LDA run on Ta-V-Mo-Ru compound TaVMoRu (P4mm) finished: volume = 15 Å^3/atom
PBEsol run on Sc-Al-Ga compound Sc4AlGa3 (Cm) finished: D(E) averaged from about 0.4 eV below to about 0.4 eV above EF = 0.897 states/eV per atom, highest zone-center phonon frequency of the computed cell = 343.8 cm⁻¹
LDA run on MgHg3Se2Te2 (Cmm2) finished: volume = 30 Å^3/atom
HSE12s run on A15 Ta3Sn finished: theoretical band gap = 0.0 eV [lab value: band gap 0 eV (A15, a metal, no gap)]
rVV10 run on YScGeO5 (C2/c) (remark: doubtful: it includes the strain energy of another functional's geometry) finished: formation enthalpy = -3.0 eV/atom
PBEsol run on BaRhInSn (R3m) finished: minimum optical phonon frequency ω_min at the Γ point (imaginary modes negative) = 79.92 cm⁻¹, phonon-limited in-plane resistivity ρab at 300 K = 37.80 μΩ·cm, phonon contribution to the c-axis resistivity at 300 K = 92.70 μΩ·cm, total EPC strength λ = 0.644, electron mean free path at 300 K = 4.224 nm
r2SCAN run on MgHgS2 (R-3m) finished: static dielectric constant κ = 8
PBEsol run on Cr-Mo-Co compound CrMoCo8 (P4/m) (remark: doubtful; without LO-TO splitting) finished: top zone-centre optical mode = 279 cm⁻¹